| Crystal | Case | Theory | Remark | Shortest bond from adsorbate Ga to surface H [Å] | Largest change in Ga-C bond length on adsorption [Å] |
|---|---|---|---|---|---|
| GaMe3 adsorbed on Si0.5Ge0.5(100)-(2×1), with one H on each dimer atom | intact molecule, surface coverage 0.82 nm^-2 | r²SCAN+rVV10 | one random arrangement of the alloy; at best metastable, as a reacted form is lower in r2SCAN+rVV10 | 2.05 | 0.012 |